{"compound": "calcium ferrite-type CaAl2O4", "space_group": "Pnma, no. 62", "method": "DFT-r2SCAN", "volumetric mass density [g/cm3]": 3.99, "energy above the lowest-energy combination of other phases [meV atom⁻¹]": 31, "cohesion energy [eV atom⁻¹]": 6.24, "lab value": "CaAl2O4 (P21/c): density = 2.98 g/cm³ (printed as relative density)"}
{"compound": "zinc-blende CoO", "space_group": "F-43m", "method": "r2SCAN+U+rVV10", "volumetric mass density [g/cm3]": 5.30, "lab value": "CoO (rock salt, Fm-3m): density = 6.44 g/cm³ (303 K, X-ray density)"}
{"compound": "Gd2RuO5", "space_group": "C2/m, no. 12", "method": "r2SCAN+rVV10", "volumetric mass density [g/cm3]": 7.60, "energy above the lowest-energy combination of other phases [meV atom⁻¹]": 32, "cohesion energy [eV atom⁻¹]": 6.53}
{"compound": "Lu2RuCd", "space_group": "Pm-3m, no. 221", "method": "DFT-r2SCAN", "volumetric mass density [g/cm3]": 11.16, "energy above the lowest-energy combination of other phases [meV atom⁻¹]": 47, "cohesion energy [eV atom⁻¹]": 4.45, "D(EF) [per eV per atom]": 0.55}
{"compound": "MgCo8Ru3", "space_group": "P-3m1", "method": "DFT-PBEsol", "volumetric mass density [g/cm3]": 9.46, "energy above the lowest-energy combination of other phases [meV atom⁻¹]": 223, "D(EF) [per eV per atom]": 1.35}
{"compound": "PdB", "space_group": "P-3m1, no. 164", "method": "DFT-r2SCAN", "volumetric mass density [g/cm3]": 8.81, "energy above the lowest-energy combination of other phases [meV atom⁻¹]": 171, "cohesion energy [eV atom⁻¹]": 5.18, "D(EF) [per eV per atom]": 0.09}
{"compound": "FeGeS2", "space_group": "Pnma, no. 62", "method": "r2SCAN+rVV10", "volumetric mass density [g/cm3]": 3.80, "energy above the lowest-energy combination of other phases [meV atom⁻¹]": 52, "cohesion energy [eV atom⁻¹]": 4.16}
{"compound": "DyZr3N2", "space_group": "Pmma, no. 51", "method": "DFT-r2SCAN", "volumetric mass density [g/cm3]": 7.35, "energy above the lowest-energy combination of other phases [meV atom⁻¹]": 59, "D(EF) [per eV per atom]": 0.43}
{"compound": "VN2O7", "space_group": "P21/c", "method": "r2SCAN+U+rVV10", "volumetric mass density [g/cm3]": 2.41, "energy above the lowest-energy combination of other phases [meV atom⁻¹]": 34}
{"compound": "ZnNbN", "space_group": "Pnma, no. 62", "method": "DFT-r2SCAN", "volumetric mass density [g/cm3]": 7.15, "energy above the lowest-energy combination of other phases [meV atom⁻¹]": 429, "cohesion energy [eV atom⁻¹]": 4.69, "D(EF) [per eV per atom]": 0.19}
{"compound": "Fe2O2(OH)", "space_group": "P1, no. 1", "method": "r2SCAN+U+rVV10", "volumetric mass density [g/cm3]": 4.22, "energy above the lowest-energy combination of other phases [meV atom⁻¹]": 54}
{"compound": "LaNi2Au3Sb4", "space_group": "Pm", "method": "r2SCAN+rVV10", "volumetric mass density [g/cm3]": 10.45, "energy above the lowest-energy combination of other phases [meV atom⁻¹]": 191, "cohesion energy [eV atom⁻¹]": 3.95, "D(EF) [per eV per atom]": 0.45}
{"compound": "InTi4N5", "space_group": "P-3m1, no. 164", "method": "DFT-r2SCAN", "volumetric mass density [g/cm3]": 5.55, "energy above the lowest-energy combination of other phases [meV atom⁻¹]": 50, "cohesion energy [eV atom⁻¹]": 6.06, "D(EF) [per eV per atom]": 0.24}
{"compound": "FePdSnGeS4", "space_group": "P6_3mc, no. 186", "method": "r2SCAN+rVV10", "volumetric mass density [g/cm3]": 5.06, "energy above the lowest-energy combination of other phases [meV atom⁻¹]": 191, "cohesion energy [eV atom⁻¹]": 4.00, "D(EF) [per eV per atom]": 0.42}
{"compound": "SbSe", "space_group": "P-3m1, no. 164", "method": "r2SCAN+D4", "volumetric mass density [g/cm3]": 5.90, "energy above the lowest-energy combination of other phases [meV atom⁻¹]": 23, "D(EF) [per eV per atom]": 0.03}
{"compound": "AlTiTaN4", "space_group": "Imma, no. 74", "method": "DFT-r2SCAN", "volumetric mass density [g/cm3]": 6.75, "cohesion energy [eV atom⁻¹]": 6.47}
{"compound": "FePtSi2", "space_group": "Pmn2_1, no. 31", "method": "DFT-r2SCAN", "volumetric mass density [g/cm3]": 9.39, "cohesion energy [eV atom⁻¹]": 5.36, "D(EF) [per eV per atom]": 0.248}
{"compound": "CuNbO4", "space_group": "P-1, no. 2", "method": "DFT-r2SCAN", "volumetric mass density [g/cm3]": 5.40, "energy above the lowest-energy combination of other phases [meV atom⁻¹]": 99, "cohesion energy [eV atom⁻¹]": 5.46}
{"compound": "AuAl2TiS5", "space_group": "Pmmm, no. 47", "method": "r2SCAN+rVV10", "volumetric mass density [g/cm3]": 4.06, "energy above the lowest-energy combination of other phases [meV atom⁻¹]": 170, "cohesion energy [eV atom⁻¹]": 4.55, "D(EF) [per eV per atom]": 0.14}
{"compound": "GaNbTe3", "space_group": "C2", "method": "r2SCAN+rVV10", "volumetric mass density [g/cm3]": 6.17, "energy above the lowest-energy combination of other phases [meV atom⁻¹]": 25, "cohesion energy [eV atom⁻¹]": 3.94, "D(EF) [per eV per atom]": 0.09}
{"compound": "RhRu2O6", "space_group": "C2/m, no. 12", "method": "DFT-r2SCAN", "volumetric mass density [g/cm3]": 7.11, "energy above the lowest-energy combination of other phases [meV atom⁻¹]": 2, "cohesion energy [eV atom⁻¹]": 5.03, "D(EF) [per eV per atom]": 0.38}
{"compound": "PdCrSe3", "space_group": "P2_1/c, no. 14", "method": "r2SCAN+rVV10", "volumetric mass density [g/cm3]": 6.84, "energy above the lowest-energy combination of other phases [meV atom⁻¹]": 101, "cohesion energy [eV atom⁻¹]": 3.75, "D(EF) [per eV per atom]": 0.55}
{"compound": "Ca2Bi2(PO4)3Cl", "space_group": "P1, no. 1", "method": "r2SCAN+rVV10", "volumetric mass density [g/cm3]": 4.78, "cohesion energy [eV atom⁻¹]": 5.29}
{"compound": "MoNiP2", "space_group": "P-3m1, no. 164", "method": "r2SCAN+rVV10", "volumetric mass density [g/cm3]": 6.77, "cohesion energy [eV atom⁻¹]": 5.10, "D(EF) [per eV per atom]": 0.244}